DFT results

NiAl [No. 221], sheared along [001] on (110), cell otherwise free to relax
functional: DFT (PBEsol)
remark: the same calculation in r2SCAN missed its lab check; in r2SCAN an instability sets in before the peak
theoretical strength in shear τ_th (first local maximum of the Cauchy stress): 17.0 GPa

a-HfO2 (6.7 OH/nm²), reaction [C2H5O]* + HfCp(NMe2)3 → NMe2* + [C2H5O]Hf(C5H5)(NMe2)2 (HfCp(NMe2)3 = (cyclopentadienyl)tris(dimethylamido)hafnium) at a full inhibitor layer of ethanol (bound by EtOH + OH* → C2H5O* + H2O; 5.9 per nm²), less one molecule per cell,, 1.19 nm² supercell, gas pressure 10 Pa
functional: transition-state theory on ωB97M-V//r2SCAN+rVV10
remark: not checked against measurements; a higher saddle may lie on the way; from a constrained structure, not a true saddle; in the adsorbed product the ligand only bridges to the surface; one patch of a glass that a learned potential made; other bonds change too; the constraint may raise the top; the separated products may be too high; with estimated vibrations
log10 of the net turnover frequency in s⁻¹ at 150 °C, neglecting competing reactions: -27.4
log10 of the net turnover frequency in s⁻¹ at 250 °C, neglecting competing reactions: -23.5
log10 of the net turnover frequency in s⁻¹ at 350 °C, neglecting competing reactions: -20.9

RhSi [Pnma], jump of one host Si atom into a neighboring Si vacancy, 3.62 Å jump with fractional vector 0.13, -0.5, -0.5
functional: r2SCAN + a wind-force scattering model
remark: this method missed its lab check; may be far off, as the crystal has few carriers; its sign is often wrong in transition metals
electromigration wind-force coefficient K, Z*_wind × ρ, with j parallel to the jump vector (negative = force in the direction of electron flow): 566 μΩ-cm
wind-force coefficient for electromigration, K = ρZ*_wind, with j ∥ b (negative = force in the direction of electron flow): 48 μΩ-cm
electron-wind coefficient K = Z*_wind ρ for current along c (negative for a push along the electron flow): 632 μΩ-cm

first TS of the aqueous Si(OSiH3)2(OH)-OSiH3 + HF reaction (Si-O bond breaking, cluster model of SiO2), 3 further explicit waters, etchant at 1 mol/L, associative path; at this point: Si-F forms and 2 H transfers
functional: ωB97M-V/SMD//B3LYP-D4
Wiberg bond order between the central Si and the leaving O: 0.62
charge of the central Si in Knizia's intrinsic atomic orbital scheme: 1.89 e
intrinsic atomic orbital (IAO) charge of the departing oxygen: -1.03 e
WBI of the forming Si–F bond: 0.25